At the r2SCAN, from the Fermi surface level, TiTa2S6 in P-31m shows an average plasma frequency of 4.03 eV. At the r2SCAN, from the Fermi surface level, antiperovskite Co3NZn shows an average plasma frequency of 3.55 eV. According to r2SCAN+rVV10, from the Fermi surface, Zr2SnC MAX phase in P63/mmc has an average plasma frequency of 4.83 eV. According to r2SCAN, from the Fermi surface, cubic Cu3Sb4Zr3 in I-43d has an average plasma frequency of 2.16 eV. According to r2SCAN, from the Fermi surface, γ′-Fe3NPd has an average plasma frequency of 3.47 eV. At the r2SCAN, from the Fermi surface level, tetragonal Al2IrMg in P42/mnm shows an average plasma frequency of 1.70 eV. At the r2SCAN+rVV10, from the Fermi surface level, Y4Ni2RuI2 in P-3m1 shows an average plasma frequency of 2.27 eV. At the r2SCAN, from the Fermi surface level, tetragonal AlFe2Ga in I4/mmm shows an average plasma frequency of 3.11 eV. According to r2SCAN, from the Fermi surface, orthorhombic Ge4Ir2PaY in Immm has an average plasma frequency of 2.22 eV. According to r2SCAN+rVV10, from the Fermi surface, tetragonal AcBi2Cu in P4/nmm has an average plasma frequency of 5.03 eV. At the r2SCAN, from the Fermi surface level, TaNb2O3 in P42/mmc shows an average plasma frequency of 4.99 eV. According to r2SCAN, from the Fermi surface, cubic NaO3Tc in Pm-3m has an average plasma frequency of 4.34 eV. According to r2SCAN, from the Fermi surface, orthorhombic AlIrY in Pnma has an average plasma frequency of 3.48 eV. According to r2SCAN, from the Fermi surface, Ni3Cu in Pm-3m has an average plasma frequency of 6.58 eV. According to r2SCAN, from the Fermi surface, antiperovskite CInSc3 in Pm-3m has an average plasma frequency of 0.73 eV. At the r2SCAN+rVV10, from the Fermi surface level, orthorhombic InNSr2 in Cmcm shows an average plasma frequency of 2.51 eV. According to r2SCAN, from the Fermi surface, HfNb3GaC3 in P3m1 has an average plasma frequency of 0.92 eV.